Computed values

interstitial N in a stack of amorphous Ta2O5 between TiN(001) electrodes with 5.2 more O per nm², 0.8 Å from the electrode's outer plane at interface 1, 8.6×10¹³ per cm²
functional: LAK
remark: one site in one model; another form of the defect shifts it differently; only its sign was checked against measurements
shift in electron barrier height (positive if the EWF increases): 0.01 eV

B interstitial in a TiN(001)/amorphous HfO2/TiN(001) stack, 1.3 Å from the electrode's outer plane at interface 1, 8.6×10¹³ per cm²
functional: GGA-PBEsol
remark: one site in one model; another form of the defect shifts it differently; only its sign was checked against measurements
shift in electron barrier height (positive if the EWF increases): 0.01 eV